Computed values

At the r2SCAN+rVV10 level, the etch step *In + *OH + HBr(g) → *In-Br + H2O(g) (HBr turning OH into H2O, with its Br going to In; once the site has reacted with 1 HBr) on a-InGaZnO4 surface, no adsorbates (cell area 1.16 nm²) (remark: one patch of a glass that a learned potential made; the reference surface relaxed to a lower form) shows a qTS(In) of the reacting atom (Bader) of 1.84 e, a qTS(O) of the reacting atom (Bader) of -1.26 e, a qTS(Ga) of the reacting atom (Bader) of 1.92 e, a qTS(Br) of the reacting atom (Bader) of -0.35 e and a qTS(H) of the reacting atom (Bader) of 0.37 e. At the r2SCAN on HSE06 geometries level, a carbon atom occupying a silicon lattice site next to hydrogen at an interstitial site in α-quartz silica (charge 0, spin 1/2, about C1 symmetry, nucleus: Si with 4 O at 1.60 to 1.65 Å, 2.67 Å from the atom with the most spin) (remark: this charge is never the stable one; the isotropic part lacks core polarization) shows an isotropic ²⁹Si hyperfine parameter A_iso of -14.7 MHz and a ²⁹Si anisotropic hyperfine parameter b (with A∥ = a + 2b) of -1.88 MHz.